Calculated properties

* MoGaB (space group #63): DFT (r2SCAN) electrons per atom (filled shells, B 2p) 2.4, band centre from the Fermi level (filled shells, B 2p) -5.78 eV
* HfZr3Sn2C2 (space group P3m1): DFT (r2SCAN) plasma frequency 4.77 eV, rms Fermi velocity 6.27 ×10⁵ m/s, resistivity times mean free path 15.2 ×10⁻¹⁶ Ω m², lowest plasma frequency 3.01 eV, highest plasma frequency 5.44 eV, resistivity times mean free path along best axis 12.2 ×10⁻¹⁶ Ω m²
* Pd₅SbTe (space group #123): DFT (r2SCAN) nearest neighbours (Pd–Te) 2.69 Å, nearest neighbours (Pd–Pd) 2.80 Å, nearest neighbours (Pd–Sb) 2.80 Å
* RhIr₂Pt₆ (space group #69): DFT (r2SCAN) mean Bader charge (Rh) 0.27 e, mean Bader charge (Ir) 0.13 e, mean Bader charge (Pt) -0.09 e
* LaCuF₅ (space group #15): DFT (r2SCAN) volume 16.1 Å³ per atom
* K₄Pa₃UO₁₂ (space group #229): DFT (r2SCAN) electron density of states mass 7.8 m_e, effective density of conduction states at 300 K 5.5e+20 per cm³, distance to the next conduction band of its spin 0.00 eV, distance to the conduction bottom of the other spin 0.02 eV, hole density of states mass 17 m_e, effective density of valence states at 300 K 1.7e+21 per cm³
* V₅Ir (space group #65): DFT (r2SCAN) volume 13.2 Å³ per atom
* RhRuTe₄ (space group #14): DFT (r2SCAN) colour CIELAB (L*) 76, colour CIELAB (a*) -1, colour CIELAB (b*) 1, colour CIELAB (C*) 1
* C₁₂H₇CuF₅N (space group #2): r²SCAN+rVV10 energy of formation -0.35 eV per atom
* La₃Zn₂Al₇ (space group #166): DFT (r2SCAN) nearest neighbours (Zn–Al) 2.65 Å, nearest neighbours (Al–Al) 2.80 Å, nearest neighbours (La–Al) 3.28 Å, nearest neighbours (La–Zn) 3.29 Å
* RbK₂P (space group #225): r²SCAN+rVV10 mean electron mass 0.21 electron masses
* ScNiB4 (space group Pbam): DFT (r2SCAN) mean Bader basin volume (Sc) 9.2 Å³, mean Bader basin volume (Ni) 9.5 Å³, mean Bader basin volume (B) 8.4 Å³
* NpSe₄Br₆ (space group #2): r²SCAN+rVV10 energy above hull 0.0 meV/atom, cohesive energy 3.03 eV/atom, density 4.86 g/cm³, formation energy with spin-orbit coupling -0.785 eV/atom
* La₂CuFeO₆ (space group #12): r²SCAN+U energy of formation -2.57 eV per atom
* RbYbP₄O₁₂ (space group #14): DFT (r2SCAN) field gradient Vzz (Rb) -3.02 ×10²¹ V/m², field gradient's asymmetry (Rb) 0.51, quadrupole coupling size (Rb) 9.75 MHz, highest NQR line (Rb) 5.08 MHz
* LaZn₂Al₅ (space group #71): DFT (r2SCAN) width of hyperbolic range 0.00 eV, mean interband ε2 from 800 to 2500 nm 52